First-principles data

rhombohedral O1 S1 Sr2 in No. 166 by DFT (PBEsol) -> calculated smallest direct gap 2.677 eV
rhombohedral ordered Mg0.5Cd0.5Se in No. 160, (11-20)-oriented surface, slab thickness = 6.5 Å by DFT (PBE) -> calculated smallest direct gap 1.978 eV
wurtzite SiC by HSE06@PBE -> calculated smallest direct gap 5.080 eV [experiment: SiC (cubic, F-43m): smallest direct gap = 6.0 eV (300 K)]
monoclinic Pb4 S1 Se1 Te2 in No. 12, (010)-oriented surface, slab thickness = 11.0 Å by DFT (PBEsol) -> calculated smallest direct gap 0.337 eV